Within a mean-field microkinetic model on RPBE//rev-vdW-DF2 (worse than guessing on published processes), thermal ALD of CuAl2 on Al/Cu-terminated θ-CuAl2(101) from [CuI]3, then AlI3, then H2 (doses: 10 Pa for 2 s then 100 Pa for 10 s then 100 Pa for 10 s, with 5 s purges) (remark: this model missed its lab check; growth may be false or begin too cold, as the functionals may put it too far downhill; growth from the precursor alone may be false; saturation is unsure, as dense layers rebuild the surface; unlimited, CVD-like growth from an endless supply of gas, off the film's composition) is found to have a net Al loading per cycle at T = 300 °C of 0.21 atoms/nm² and a net Cu loading per cycle at T = 300 °C of 0.76 atoms/nm².